Computed values

Hg<sub>3</sub>B<sub>4</sub>O<sub>8</sub> (space group P-1, #2) | r2SCAN+rVV10 | bulk modulus: 37 GPa
ZrAuCd (space group P-62m, #189) | r2SCAN | bulk modulus: 123 GPa
ScMgAl (space group Cmmm, #65) | r2SCAN | bulk modulus: 65 GPa
rock-salt GdBi | r2SCAN | bulk modulus: 56 GPa
LaAgO<sub>2</sub> (space group R-3m, #166) | r2SCAN+rVV10 | bulk modulus: 102 GPa
V<sub>3</sub>O<sub>7</sub> (space group P6<sub>3</sub>/m, #176) | r2SCAN | bulk modulus: 43 GPa
TiCuAl (space group Cmcm, #63), no spin | PBE | bulk modulus: 127 GPa
NdTcB2O8 (space group P-1) | r2SCAN+rVV10 | bulk modulus: 28 GPa